Computed values

| formula | case | functional | remark | substitution energy [eV] |
|---|---|---|---|---|
| PtTiSe₃Te | P_{Te} defect in a sheet, 1 in 6 | PBE | doubtful: it includes the strain energy of another functional's geometry | 0.72 |